Calculated properties

Q: What does r2SCAN give for a LaSn2(001) slab [Cmmm] (top layer a half layer of Sn, then La2Sn)?
A: The azimuthally averaged tensile surface stress is 0.1 N/m.

Task: estimate the r2SCAN result for a Mo5Al22(100) slab [Fdd2] (top layer MoAl2 (out of MoAl5), then Al (out of MoAl2), Al (out of MoAl5), a half layer of Al, Al, Mo (out of MoAl), Al, Al (out of MoAl), a half layer of Al, MoAl4 (out of MoAl5), MoAl (out of MoAl2), 3 Al (out of MoAl5) and 2 Al).
Answer: azimuthally averaged tensile surface stress 3.5 N/m

Q: What does r2SCAN give for a Sr5Pd2In(110) slab [I4/mcm] (top layer a half layer of Sr4Pd2, then Pd)?
A: The azimuthally averaged tensile surface stress is 0.2 N/m.

Q: What does r²SCAN+rVV10 give for the (010) surface of CsCu2Sc3Te6 [C2/m] (ending in CsCu2Sc3Te6 over CsCu2Sc3Te6)?
A: The azimuthally averaged tensile surface stress is 0.1 N/m.

Task: estimate the r²SCAN+rVV10 result for the (001) surface of Sn5Se6 [C2/m] (ending in half a plane of Sn over Se).
Answer: azimuthally averaged tensile surface stress 0.3 N/m

Q: What does r2SCAN give for a MnFeGe(010) slab [Pmmn] (top layer MnFeGe, then MnFeGe)?
A: The azimuthally averaged tensile surface stress is 1.2 N/m.

Q: What does r2SCAN give for a BiTa3O9(001) slab [P21/m] (top layer 2 O, then Bi)?
A: The azimuthally averaged tensile surface stress is -0.6 N/m.

Q: What does r2SCAN give for a L12 TaRh3(110) slab (top layer a half layer of Rh, then TaRh)?
A: The azimuthally averaged tensile surface stress is 1.5 N/m.

Task: estimate the r2SCAN result for a BaAu(101) slab [Pnma] (top layer Ba, then BaAu).
Answer: azimuthally averaged tensile surface stress 0.9 N/m

Q: What does r2SCAN give for an ordered AgTe0.5S1.5(010) slab [Cc] (top layer S, then Ag)?
A: The azimuthally averaged tensile surface stress is -0.2 N/m.

Q: What does r2SCAN give for the (110) surface of Heusler Ni2HfAl [Fm-3m] (ending in Ni2HfAl over Ni2HfAl)?
A: The azimuthally averaged tensile surface stress is 3.7 N/m.

Q: What does r2SCAN give for the (001) surface of YbCuW2O8 [P2/c] (ending in half a plane of YbCu over O)?
A: The azimuthally averaged tensile surface stress is -1.0 N/m.

Task: estimate the r2SCAN result for a MgIn(101) slab [P4/mmm] (top layer MgIn, then MgIn).
Answer: azimuthally averaged tensile surface stress 1.2 N/m

Q: What does r2SCAN give for the (001) surface of Cr7Al45 [C2/m] (ending in half a plane of Al over Al and Al)?
A: The azimuthally averaged tensile surface stress is 1.2 N/m.

Q: What does r2SCAN give for a BaMg2Pt2(001) slab [I4/mmm] (top layer a half layer of Ba, then Pt)?
A: The azimuthally averaged tensile surface stress is 0.0 N/m.

Task: estimate the r2SCAN result for an Ag4OF2(001) slab [C2/m] (top layer a half layer of O, then Ag).
Answer: azimuthally averaged tensile surface stress 0.4 N/m